{"formula": "KRb2TlCl6", "sg": "R-3", "xc": "r2SCAN+SOC", "atomic volume [A^3/atom]": 32.7}